Computed values

transition-state theory on optB88-vdW//r²SCAN+rVV10 run on amorphous SiO2 with 4.1 OH per nm², reaction O-H* + Ru(acac)3 → O-Ru(acac)2* + Hacac (Ru(acac)3 = tris(acetylacetonato)ruthenium) at a full inhibitor layer of bis(dimethylamino)dimethylsilane (bound by SiMe2(NMe2)2 + H* → SiC4H12N* + C2H7N; 2.1 per nm²), less one molecule per cell,, 1.45 nm² cell, gas at 10 Pa (remark: not checked against measurements; one patch of a glass that a learned potential made; the reference layer relaxed to a lower form; the slab has a lower form; with estimated vibrations) finished: Arrhenius E_a of the reaction from the adsorbed state at 250 °C = 1.25 eV, common logarithm of the forward reaction rate coefficient (per second, from the adsorbed state) at 250 °C = -1.5, log10(k_−1/s⁻¹) for the reverse step at 250 °C = 7.9, −k_B d ln k_des/d(1/T) of the gaseous product at 250 °C = 1.23 eV, log10 of the desorption rate constant of the gaseous product in s⁻¹ at 250 °C = 5.8, log10 of the reaction probability per surface collision at 250 °C = -7.5
transition-state theory on rev-vdW-DF2//r²SCAN+rVV10 run on bare Ru(0001), reaction Ru(EtCp)2 → C14H17Ru* + H* (by C-H scission; Ru(EtCp)2 = bis(ethylcyclopentadienyl)ruthenium) at a full inhibitor layer of C6H6 (bound by C6H6 → C6H6*; 2.5 per nm²), less one molecule per cell,, 1.57 nm² cell, gas at 10 Pa (remark: not checked against measurements; the inhibitors move aside, over an unknown barrier; with estimated vibrations) finished: Arrhenius E_a of the reaction from the adsorbed state at 250 °C = 0.67 eV, common logarithm of the forward reaction rate coefficient (per second, from the adsorbed state) at 250 °C = 6.3, log10(k_−1/s⁻¹) for the reverse step at 250 °C = 0.5, log10 of the reaction probability per surface collision at 250 °C = -5.6
transition-state theory on HSE06-D3(BJ)//r²SCAN+rVV10 run on a-Si3N4 with an areal density of 4.3 per nm² for NH2 and 4.3 per nm² for NH, reaction N-H* + HfCl4 → N-HfCl3* + HCl at a full inhibitor layer of 1,2,4-triazole (bound by triazole + NH2* → C2H2N3* + NH3; 3.4 per nm²), surface cell area 1.16 nm², p = 10 Pa (remark: not checked against measurements; its edge-sharing tetrahedra may be unusually reactive; one patch of a glass that a learned potential made; the slab has a lower form; with estimated vibrations) finished: Arrhenius E_a of the reaction from the adsorbed state at 250 °C = 1.93 eV, common logarithm of the forward reaction rate coefficient (per second, from the adsorbed state) at 250 °C = -5.5, log10(k_−1/s⁻¹) for the reverse step at 250 °C = 7.6, −k_B d ln k_des/d(1/T) of the gaseous product at 250 °C = 0.31 eV, log10 of the desorption rate constant of the gaseous product in s⁻¹ at 250 °C = 12.8, log10 of the reaction probability per surface collision at 250 °C = -8.2
transition-state theory on rev-vdW-DF2//r²SCAN+rVV10 run on amorphous Al2O3 surface bearing 7.2 OH groups per nm², reaction O-H* + GaMe3 → O-GaMe2* + CH4 (GaMe3 = trimethylgallium) at a full inhibitor layer of (dimethylamino)trimethylsilane (bound by SiMe3(NMe2) + H* → SiC3H9* + C2H7N; 2.7 per nm²), surface cell area 1.11 nm², p = 10 Pa (remark: not checked against measurements; one patch of a glass that a learned potential made; the slab has a lower form; with estimated vibrations) finished: Arrhenius E_a of the reaction from the adsorbed state at 250 °C = 0.91 eV, common logarithm of the forward reaction rate coefficient (per second, from the adsorbed state) at 250 °C = 1.2, log10(k_−1/s⁻¹) for the reverse step at 250 °C = -5.4, −k_B d ln k_des/d(1/T) of the gaseous product at 250 °C = 0.03 eV, log10 of the desorption rate constant of the gaseous product in s⁻¹ at 250 °C = 12.2, log10 of the reaction probability per surface collision at 250 °C = -10.8